Simulation summary

Formula & Symmetry & Case & Theory & Remark & Result \\
\hline
zirconium(IV) oxide & P4$_2$/nmc & Pt interstitial defect & G₀W₀@r2SCAN + r2SCAN relaxation energies & a lower state may be missing; spin-orbit coupling matters here, and is left out; less sure for a partly filled d or f shell; the host's gap may be too narrow; not converged with the cell's size; not checked against measurements & (2+/0) transition level above the valence band 3.38 eV \\
TiO$_2$ (structure type: anatase) & - & (112) epitaxial film at a biaxial misfit strain of -1%, C2/c phase & r2SCAN+rVV10 & not checked against measurements & normalized projection of the VBM onto O atoms 0.97; Ti weight at the conduction band minimum (CBM) 0.98 \\
SiH$_3$-SiH$_3$/OH⁻ etch reaction (silicon cluster model, Si-Si bond breaking, aqueous) & - & 3 additional explicit water molecules, 1 M etchant, associative mechanism & ωB97M-V/SMD//B3LYP-D4 & this method missed its lab check & E$_{el}$(product complex) − E$_{el}$(separated reactants) -128.4 kJ/mol \\
cyclo[CH(SiH2)CHCHCHCH] adsorbed on Si-terminated C49-TiSi2(021) (axes a < c < b) & - & - & r2SCAN+rVV10//rev-vdW-DF2 & the same calculation in rev-vdW-DF2 missed its lab check & reaction energy to form it from the gases SiH$_4$, CH$_4$ and H$_2$ 5.21 eV \\
aqueous cleavage of the Ga-N bond of Ga(OH)2(H2O)-NHGa(OH)2(H2O) (a cluster model of GaN) by oxalic acid & - & 3 additional explicit waters, etchant concentration 1 mol/L, via initial coordination of the entering group to the metal & ωB97M-V/SMD//B3LYP-D4 & this method missed its lab check; in ωB97M-V/SMD it lies below a neighboring minimum, so is no barrier from that side; the vibrations don't confirm a saddle; includes the metal's uptake of water; the metal may hold too few waters; forms with a further bridge, which can be much lower, were left out & Gibbs free energy change at 25 °C from the separated reactants to transition state 1 (Ga-O bond-forming step) -6.2 kJ/mol \\
amorphous-state HfF$_4$ & - & reaction Hf(CH3)* + F* + CH4(g) → Hf(CH3)2* + HF(g) at a top Hf atom (originally bonded to 6 F), in-plane supercell area: 1.39 nm2 & r2SCAN+rVV10 & not checked against measurements; one site of one small amorphous model & energy change on ligand uptake 2.47 eV \\
SrPdSi & P213 & r2SCAN structure & HSE06 + Boltzmann transport with a constant mean free path & the same calculation in r2SCAN missed its lab check & ordinary low-field Hall coefficient R$_H$ at 295 K (negative for electrons) 11.7 ×10⁻¹⁰ m³/C \\
Cl$_2$ on hydroxylated monoclinic HfO$_2$(-111) with 2.3 terminal and 2.3 bridging OH per nm² & - & molecular adsorbate, areal density 0.76 nm⁻² & RPBE-D3//r2SCAN+rVV10 & not checked against measurements & energy of adsorption, negative when adsorption is favorable -0.58 eV \\
atomic O adsorbed on Al/Co-terminated CoAl(110) & - & - & rev-vdW-DF2 & this method missed its lab check & formation energy with H$_2$O(g) and H$_2$(g) as reference states -0.77 eV \\
ZrO$_2$:(Mg,Nb) in the polar Pca2₁ phase, on 3.12% and 6.25% of cation sites respectively & - & mechanically free, single Zr$_{29}$Nb$_2$MgO$_{64}$ SQS, monodomain, long axis as 1, polarization as 3, sign of P taken from the fluorite reference & HSE06 hybrid DFT & not checked against measurements & elastic constant C$_{11}$ 321 GPa; elastic constant C$_{22}$ 392 GPa; elastic constant C$_{33}$ 388 GPa; elastic constant C$_{23}$ 124 GPa; elastic constant C$_{13}$ 87 GPa; elastic constant C$_{12}$ 119 GPa \\
Gd,Ce-codoped polar orthorhombic (Pca2_1) ZrO$_2$ with Gd on 6.25% and Ce on 3.12% of the cation sites and compensating vacancies on 1.56% of the O sites & - & stress-free, one Zr$_{29}$Gd$_2$CeO$_{63}$ SQS, homogeneous ferroelectric reversal, oxygen shifting across the cation planes via the Pbcm phase & DFT-LDA & not checked against measurements & ferroelectric switching barrier 133.6 meV per formula unit; energy difference between the reversed and initial states at fixed dopant positions 16.4 meV per formula unit; P$_s$ along c (ΔP/2) 68.6 μC cm⁻² \\
reaction Mo(EtCp)2* + O* → Mo(cyclo[C(CH2CH2)CHCHCHCH])(EtCp)* + OH* on Mo(110) & - & - & RPBE//rev-vdW-DF2 & this method puts whole depositions too far uphill & ΔE$_r$ (each adsorbed species calculated separately) 1.21 eV \\